crystal	symmetry	method	result
orthorhombic ScTlCs₂S₄	Fddd, orthorhombic	r2SCAN+rVV10	avg. Bader vol. (Cs) 40.5 Å³; avg. Bader vol. (Tl) 24.1 Å³; avg. Bader vol. (Sc) 11.3 Å³; avg. Bader vol. (S) 38.0 Å³
Y3ScAu4	P4/mmm	DFT-r2SCAN	resistivity × MFP, worst axis 16.0 ×10⁻¹⁶ Ω m²